Calculated properties

Calculations on a Cr atom (bonded to 6 C) of intact adsorbed Cr(CO)6 on bare (110)-oriented molybdenum surface (coverage = 0.89/nm2) with RPBE ΔSCF on r²SCAN+rVV10 geometries (remark: its lab check passed, but had no case like this; its calibration, in a metal, may not carry over; less sure for a transition metal in a compound) yield a core-level Cr 2p3/2 binding energy (from the Fermi level, calibrated to one measured line) of 574.40 eV.